DFT results

DFT-r2SCAN run on single Ru impurity atom in H-free SiOC glass with 9% C, net charge +2, mean of per-cell minimum-energy sites (remark: this method missed its lab check; the glass is a bond-switching model) finished: dNN of Ru = 1.98 Å
PBEsol on r²SCAN geometries run on W (space group Im-3m), W-site Al at the energy barrier top for 1/2[1-11] shear on (110) (remark: not checked against measurements) finished: segregation energy at the site closest to the fault plane (negative = bound) = -0.496 eV
rev-vdW-DF2 run on CH3CHCH/PtSi(011), Si-terminated, axes b < a < c (remark: this method missed its lab check) finished: formation energy w.r.t. CH4(g) + H2(g) = 2.00 eV
LAK run on SrMg2 Laves phase, crystal structure from r2SCAN finished: specific Sharvin conductance, (0001) plane = 0.316 ×10¹⁵ S/m², specific Sharvin conductance, (10-10) plane = 0.354 ×10¹⁵ S/m², specific Sharvin conductance, (11-20) plane = 0.370 ×10¹⁵ S/m², specific Sharvin conductance, (10-11) plane = 0.365 ×10¹⁵ S/m²